Computed values

We ran PBEsol ΔSCF on r2SCAN+rVV10 geometries on a C atom (in C8H26N4Zr; bonded to 3 H and N; one of 8 alike) of reacted Zr(NMe2)4 (turned into C8H26N4Zr (with H2 from the slab, on O)) on α-cristobalite SiO2 (101) with silanol number αOH = 4.9 nm⁻² (single silanols) (coverage 0.61 × 10¹⁴ cm⁻²) (remark: not checked against measurements; other products may be lower) and found that its core-level C 1s binding-energy shift (relative to C bonded to 3 H and N in gaseous Zr(NMe2)4, a mean over 8 such atoms) is 0.44 eV. We ran r2SCAN ΔSCF on r2SCAN+rVV10 geometries on a C atom (bonded to 2 O and C) of intact adsorbed acetic acid on hydroxylated m-HfO2(-111) termination (per nm²: 2.3 terminal OH, 2.3 μ-OH, 2.3 H2O) (coverage 0.76 × 10¹⁴ cm⁻²) (remark: not checked against measurements; at best metastable, as a reacted form is lower; less sure, as electrons probably drifted into a level that the hole pulls down) and found that its core-level C 1s binding-energy shift (relative to C bonded to 2 O and C in gaseous AcOH) is -1.11 eV and its final-state (screening) part of the C 1s shift (relative to C bonded to 2 O and C in gaseous AcOH) is -1.88 eV.